Simulation summary

HSE06 + Boltzmann transport with a constant relaxation time gives LiLaBi2 in P4/nmm (r2SCAN structure) (remark: the same calculation in r2SCAN missed its lab check on Hall coefficients for a constant mean free path; without dispersion, so weakly bound layers or chains may lie too far apart; so anisotropic that a polycrystal's value can lie far from the mean) an ordinary Hall effect (OHE) coefficient in a weak a-axis magnetic field at 295 K (negative for electrons) of -45.4 ×10⁻¹⁰ m³/C, an ordinary part of the weak-field Hall coefficient at 295 K for H//c (RH < 0 if electron-like) of 0.018 ×10⁻¹⁰ m³/C and a direction-averaged ordinary low-field Hall coefficient RH at 295 K (negative for electrons) of -30.3 ×10⁻¹⁰ m³/C.